GGA-PBEsol run on BWO (Bi2WO6) (Pca2_1) finished: optical dielectric constant = 6.41, frequency of the softest optical mode at the Brillouin-zone center = 34 cm^-1, max. Gamma-point phonon frequency (incl. LO/TO splitting) = 963 cm^-1, mean polar phonon frequency = 88 cm^-1
Boltzmann equation in PBEsol run on Ca6HfS8 (Fm-3m), temperature: 300 finished: average lattice thermal conductivity at 300 K from the Boltzmann transport equation (PBEsol) = 5.58 W m⁻¹ K⁻¹, phonon thermal conductivity κph in the direction where it is lowest, from the Boltzmann equation with the PBEsol functional at 300 K = 5.58 W m⁻¹ K⁻¹, κL,max/κL,min at 300 K from the PBEsol phonon BTE = 1.00, PBEsol-BTE average phonon linewidth normalized by frequency at 300 K = 1.03 %, fraction of lattice thermal conductivity due to wave-like tunneling at 300 K from the Boltzmann transport equation with PBEsol = 6.70 %
r2SCAN+U run on α-nickel(II) pyrophosphate finished: D_calc = 4.09 g/cm^3, energy above the convex hull of competing phases = -11 meV per atom; vs measured: Ni2P2O7 (β, C2/m): density 4.1698 g/cm³ (single crystal, 853 K, X-ray density, high-temperature Weissenberg X-ray)
HSE06 hybrid DFT run on Sb2AsSe2 (C2/m) finished: calculated Eg = 0.32 eV
Boltzmann equation in PET-MAD, on a structure that the potential relaxed and DFT didn't run on Mg3ZnTe4 (P-43m), temperature: 300, grain: 20 finished: proportion of lattice thermal conductivity due to interband phonon tunnelling at 300 K (Boltzmann transport, machine-learned interatomic potential) = 1.13 %, four-phonon scattering rate normalized to the total rate for heat-carrying phonons at 300 K (BTE with MLP force constants) = 19.4 %, phonon mean free path at 50% cumulative lattice thermal conductivity at 300 K (BTE, machine-learning potential) = 202.3 nm, κL along a at 300 K (MLIP, BTE) = 12.60 W m⁻¹ K⁻¹, BTE-calculated LTC along the b axis at 300 K using a machine-learning force field (MLFF) = 12.60 W m⁻¹ K⁻¹, c-axis phonon thermal conductivity κph at T = 300 K (Boltzmann transport equation, MLFF) = 12.60 W m⁻¹ K⁻¹
r2SCAN+rVV10 run on ZrNb2H6 (Immm) finished: formation energy per atom = -0.40 eV/atom
r2SCAN meta-GGA run on LiBa3N (C2/m), no spin finished: D_calc = 3.52 g/cm^3, E_coh = 2.87 eV/atom, density of states at the Fermi energy = 0.732 per eV per atom
HSE06 hybrid DFT run on YSbO4 (P-1) finished: κL along the highest-κL direction (BTE, HSE06, 300 K) = 6.24 W m⁻¹ K⁻¹
r2SCAN meta-GGA run on Mn8Co(310) (I4/mmm) finished: work function φ = 3.77 eV
HSE06 hybrid DFT run on TlPr3O6 (Cmc2_1) (remark: 4f levels left out) finished: calculated lowest direct bandgap = 3.18 eV
r2SCAN meta-GGA run on CaZn2O3 (Immm) finished: D_calc = 5.26 g/cm^3, energy above the convex hull of competing phases = 111 meV per atom, E_coh = 4.29 eV/atom
r2SCAN meta-GGA run on VW2B4 (Immm) finished: atomic volume = 9.3 Å^3/atom